(100) Na5SrCaP3 surface (I-4m2, #119), 9.9 Å thin film by rSCAN -> E_vac − E_VBM 2.47 eV
BiSbSeTe2 (P2/m, #10), two-dimensional crystal, 2L by PBE+D3(BJ) -> E_vac − E_VBM 4.88 eV
(001) rock salt MgO surface, 8.5 Å thin film by DFT-r2SCAN -> E_vac − E_VBM 5.50 eV [expt.: MgO (Fm-3m): ionisation energy 6.7 eV (MIES)]
(010) Li2ZnGeO4 surface (C2/m, #12), 5.8 Å thin film by DFT-PBEsol -> E_vac − E_VBM 6.28 eV
(100) Zn6SeTe5 surface (C2, #5), 6.4 Å thin film by DFT-r2SCAN -> E_vac − E_VBM 5.54 eV
AuBr, I on the Br site in a sheet, 1-in-18 replacement by DFT-HSE06 (remark: doubtful) -> E_vac − E_VBM 5.93 eV
(10-10) SnPb2SeTe2 surface (P-3m1, #164), 15.4 Å thin film by DFT-PBEsol -> E_vac − E_VBM 4.38 eV
Sb2S3, two-dimensional crystal by HSE06@PBE -> E_vac − E_VBM 5.62 eV